amorphous InGaZnO₄ cooled from the melt at 270 K/ps, Ga atom (bonded to 4 O; 3.66 Å from the defect) at interstitial H (charge -1; as H on metal; nearest metals Zn at 1.7 Å, In at 2.0 Å, Zn at 2.1 Å, Ga at 2.7 Å and Ga at 3.4 Å) | HSE06 on r2SCAN geometries (remark: such values missed their lab check; a learned potential made the glass; usually not the lowest form at this charge) | ⁷¹Ga C_Q -18.0 MHz